Computed values

| compound | symmetry | system | method | site-projected net spin of p character (PAW sphere) [electrons] |
|---|---|---|---|---|
| alpha-Al2O3 | R-3c | La on Al's site next to interstitial O, charge +1, spin 1/2, about C1 symmetry, nucleus: O with 1 O at 1.32 Å, 1 Al at 1.78 Å and 1 La at 2.56 Å, part of the defect and with the most spin | HSE06 hybrid DFT | 0.438 |